First-principles data

Compound & Symmetry & System & Functional & Remark & Result \\
\hline
Ge2Ir2Nb & I4/mmm, #139 & - & HSE06 & - & wavenumber of the lowest-lying optical phonon at the Brillouin zone centre (negative if imaginary) 32.80 cm⁻¹ \\
NiAu2 & C2/m & - & EAM (force field) & - & wavenumber of the lowest-lying optical phonon at the Brillouin zone centre (negative if imaginary) 49.91 cm⁻¹ \\
OsAl2B2 & P4/mbm & - & PBEsol & - & wavenumber of the lowest-lying optical phonon at the Brillouin zone centre (negative if imaginary) 112.3 cm⁻¹ \\
C10H8N2O2Te & P-1, #2 & - & SevenNet-l3i5+D3(BJ) (machine-learned potential) & doubtful: it relaxed to a cell whose proportions differ from the given one's by over 8% & wavenumber of the lowest-lying optical phonon at the Brillouin zone centre (negative if imaginary) 38.80 cm⁻¹ \\
CdLa2MnO6 & R-3, #148 & - & r²SCAN+rVV10 & - & wavenumber of the lowest-lying optical phonon at the Brillouin zone centre (negative if imaginary) 84.99 cm⁻¹ \\
F6TaTl & R-3, #148 & - & PBEsol & - & wavenumber of the lowest-lying optical phonon at the Brillouin zone centre (negative if imaginary) 34.41 cm⁻¹; mean electronic dielectric constant ε∞ 2.128; n_avg (long-wavelength limit, mean over directions) 1.459; birefringence n∥ − n⊥ relative to the optic axis 0.019 \\
Al4NP2Sb & Pmm2, #25 & - & PET-MAD-S 1.6 (machine-learned potential) & - & wavenumber of the lowest-lying optical phonon at the Brillouin zone centre (negative if imaginary) 76.64 cm⁻¹ \\
LiLaPt2Al2 & P-3m1 & - & PET-MAD-S 1.6 (machine-learned potential) & - & wavenumber of the lowest-lying optical phonon at the Brillouin zone centre (negative if imaginary) 62.27 cm⁻¹ \\
Bi2In2La2O & I4/mmm, #139 & - & HISS & - & wavenumber of the lowest-lying optical phonon at the Brillouin zone centre (negative if imaginary) 43.73 cm⁻¹ \\
BaH4Ti & R-3m, #166 & - & r²SCAN & - & wavenumber of the lowest-lying optical phonon at the Brillouin zone centre (negative if imaginary) 91.90 cm⁻¹ \\
Al2C6Cl10N2S4 & P-1, #2 & P = 0.5 GPa & r²SCAN+D3(BJ) & - & wavenumber of the lowest-lying optical phonon at the Brillouin zone centre (negative if imaginary) 37.75 cm⁻¹ \\
Co4Fe3Pt & P4/mmm, #123 & - & PET-OMat-S (machine-learned potential) & - & wavenumber of the lowest-lying optical phonon at the Brillouin zone centre (negative if imaginary) 73.79 cm⁻¹ \\